When the band of the scissor of CH2 bonded to two C (mixed with the bend of CH bonded to two C and Ru; 2 modes per cell) at the reacting site after the step Ru(chd)(CO)3 → Ru(chd)(CO)2* + CO (chd = 1,3-cyclohexadiene) on (101) surface of α-cristobalite SiO2 with 4.9 Q³ silanols/nm² (simulation cell of 1.6 nm²) is calculated with rev-vdW-DF2 (remark: such values missed their lab check in r2SCAN+rVV10; the product may have lower forms), the harmonic wavenumber (intensity-weighted mean) is 1438 cm-1.